Simulation summary

gaseous Nb(O)H(OiPr)2, name: hydridodiisopropoxooxoniobium | PBE0-D3(BJ)//ωB97X-D3(BJ) (remark: not checked against measurements) | ionization energy without geometry relaxation 9.83 eV | adiabatic ionization energy (rearranged cation) 6.94 eV | AEA 0.49 eV | VDE (anion) 1.30 eV
gaseous Y(NCO)3, name: tris(isocyanato)yttrium | r2SCAN-D4//ωB97X-D3(BJ) (remark: not checked against measurements) | ionization energy without geometry relaxation 9.63 eV | adiabatic ionisation energy 9.67 eV | electron affinity (vertical) 1.56 eV | AEA 1.70 eV | VDE (anion) 1.94 eV
gaseous ZrCl3(dmae), name: trichloro(2-dimethylaminoethoxo)zirconium | ωB97M-V//ωB97X-D3(BJ) (remark: not checked against measurements) | ionization energy without geometry relaxation 10.40 eV | adiabatic ionization energy (rearranged cation) 8.42 eV | electron affinity (vertical) 0.30 eV | AEA 0.89 eV | VDE (anion) 1.37 eV
gaseous Ti(OMe)4(OMe2), name: (dimethyl ether)tetramethoxotitanium | B2GP-PLYP-D3(BJ)//ωB97X-D3(BJ) (remark: not checked against measurements) | ionization energy without geometry relaxation 9.28 eV | adiabatic ionisation energy 8.11 eV | AEA 0.16 eV | VDE (anion) 0.85 eV
gaseous Ti(NHtBu)(OMe)3, name: (tert-butylamido)trimethoxotitanium | B2GP-PLYP-D3(BJ)//ωB97X-D3(BJ) (remark: not checked against measurements) | ionization energy without geometry relaxation 8.16 eV | adiabatic ionisation energy 7.27 eV | AEA 0.20 eV | VDE (anion) 0.92 eV
gaseous Co(SiH3)(CO)3, name: tricarbonyl(silyl)cobalt | CCSD(T)//ωB97X-D3(BJ) (remark: not checked against measurements; a large triples correction) | ionization energy without geometry relaxation 8.41 eV
gaseous HfF4(OH2), name: aquatetrafluorohafnium | CCSD(T)//ωB97X-D3(BJ) (remark: not checked against measurements) | ionization energy without geometry relaxation 14.27 eV | electron affinity (vertical) 0.16 eV | EA (adiabatic, anion made up of loosely associated fragments) 0.13 eV | VDE (anion optimizes to a loose complex of fragments) 2.58 eV
gaseous SnCl3(hfac), name: trichloro(hexafluoroacetylacetonato)tin | ωB97M-V//ωB97X-D3(BJ) (remark: not checked against measurements) | ionization energy without geometry relaxation 10.67 eV | adiabatic ionisation energy 9.90 eV | electron affinity (vertical) 2.13 eV | AEA 2.87 eV | VDE (anion) 3.49 eV